First-principles data

trigonal NiPtSn2 [#164] by r²SCAN -> ρ × λ (worst axis) 18.0 ×10⁻¹⁶ Ω m²
tetragonal TaPt9Al2 [#123] by r²SCAN -> ρ × λ (worst axis) 22.4 ×10⁻¹⁶ Ω m²
tetragonal Ag2MnInSe4 [#82] by r²SCAN+rVV10 -> ρ × λ (worst axis) 40.5 ×10⁻¹⁶ Ω m², spin polarization of the current 100 %
orthorhombic LaPd2Al3 [#63] by r²SCAN -> ρ × λ (worst axis) 22.8 ×10⁻¹⁶ Ω m²
orthorhombic EuCo2Ga3 [#63] by r²SCAN -> ρ × λ (worst axis) 34.8 ×10⁻¹⁶ Ω m²
orthorhombic Fe2Co3Si [#65] by r²SCAN -> ρ × λ (worst axis) 17.3 ×10⁻¹⁶ Ω m², spin polarization of the current 85 %
monoclinic MgAg5 [#12] by r²SCAN -> ρ × λ (worst axis) 10.2 ×10⁻¹⁶ Ω m²
RuGe2 [C2/m] by r²SCAN -> ρ × λ (worst axis) 141 ×10⁻¹⁶ Ω m²
CrRh [Pmma] by r²SCAN -> ρ × λ (worst axis) 14.6 ×10⁻¹⁶ Ω m²
orthorhombic Ca3Au4Ga4 [#71] by r²SCAN -> ρ × λ (worst axis) 26.1 ×10⁻¹⁶ Ω m²
PrIrGe [Pnma] by r²SCAN -> ρ × λ (worst axis) 37.6 ×10⁻¹⁶ Ω m²
hexagonal Mg3RhIn3 [#194] by r²SCAN -> ρ × λ (worst axis) 17.0 ×10⁻¹⁶ Ω m²
hexagonal TbAuGe [#186] by r²SCAN -> ρ × λ (worst axis) 296 ×10⁻¹⁶ Ω m²
Ba2Au5Ga [I4mm] by r²SCAN -> ρ × λ (worst axis) 38.4 ×10⁻¹⁶ Ω m²
monoclinic CaIn4Bi2 [#14] by r²SCAN+rVV10 -> ρ × λ (worst axis) 39.7 ×10⁻¹⁶ Ω m²
tetragonal Y2RuAu [#123] by r²SCAN -> ρ × λ (worst axis) 13.5 ×10⁻¹⁶ Ω m²